Computed values

Compound, Symmetry, Case, Method, Remark, Result
tetragonal CaSnS2, "P4/mmm, no. 123", -, vdW-DF3-opt2, -, Hill-averaged shear modulus GH 33.36 GPa; E_Hill 84.38 GPa; isotropic Poisson ratio (VRH) 0.265; longitudinal wave velocity of the polycrystalline aggregate 5.148 km s⁻¹; aggregate shear-wave velocity VS 2.912 km s⁻¹; Debye temperature derived from elastic moduli 336.5 K
Cu2GeS4, I-42m, -, PBEsol, -, theoretical VBM–CBM gap 0.00 eV
tetragonal YAg2Zn2, "I4/mmm, no. 139", "(110) plane strained biaxially by +2.4%, remaining dimensions unchanged", LDA, -, theoretical VBM–CBM gap 0.00 eV
hexagonal TiMo2GaC2, "P63/mmc, no. 194", -, PBEsol, -, lowest q = 0 optical phonon frequency ν_opt (minus sign if imaginary) 70.01 1/cm; phonon contribution to the basal-plane electrical resistivity at 300 K 33.58 uOhm cm; c-axis ρe-ph at 300 K 104.9 uOhm cm; electron-phonon coupling constant λ 0.421; electronic MFP λe (T = 300 K) 4.173 nm
YPd, Cmcm, -, HSE06, -, theoretical VBM–CBM gap 0.00 eV
orthorhombic NbPd2, "Immm, no. 71", -, SevenNet-l3i5 (machine-learned potential), without LO-TO splitting, maximum zone-center phonon frequency (no LO-TO splitting) 198 1/cm
orthorhombic Cs2Ni2CoS4, "Fmmm, no. 69", -, r²SCAN, -, electron effective mass m* 1.19 m_e
tetragonal GaSbSe4, "P-42c, no. 112", fixed GaPSe4 cell, rVV10, -, lowest q = 0 optical phonon frequency ν_opt (minus sign if imaginary) 25.99 1/cm
monoclinic Y6C2NO3, "C2/m, no. 12", at a pressure of 6 GPa, r2SCAN+SOC, -, "near-Fermi-level density of states (DOS, window half-width ≈ 0.4 eV) 0.129 states/eV per atom"
tetragonal Ti2Ru4NiAl3, "P4mm, no. 99", -, HSE06, -, theoretical VBM–CBM gap 0.00 eV
YAgSe2, C2/m, -, LDA, -, formation energy per atom -1.23 eV per atom
tetragonal Na2CuAsS4, "I-42m, no. 121", -, PBEsol, -, formation energy per atom -0.50 eV per atom